Simulation summary

Q: What does HSE06 ΔSCF give for a Si atom (bonded to 1 H at 1.49 Å, 2 O at 1.62 to 1.64 Å and 1 Si at 2.48 Å; bonded to the added H; 0.1 Å into the Si from the interface) at interstitial H (charge 0; spin moment 1 μB; 0.4 Å into the Si from the interface) in a stack of Si(001)–Si4O5N2 interface (remark: atoms' shifts narrowly missed their lab check; one small model of the interface; the mean of any spin-split line; the frozen core made Si's shifts 12% too large in test molecules)?
A: The Si 2p XPS chemical shift from the mean binding energy inside the defect-free silicon is 2.02 eV.